First-principles data

compound  symmetry  case  functional  result
rhombohedral magnesium aluminum selenide (MgAl2Se4)  R-3m, No. 166  at the lattice parameters of MgAl2S4  BEEF-vdW  calculated direct band gap 1.675 eV
monoclinic Na2BiSbSe4  P2/m, No. 10  -  MACE-MPA-0 (machine-learned potential)  lowest Γ-point phonon frequency excluding acoustic modes (imaginary reported as negative) 28.20 1/cm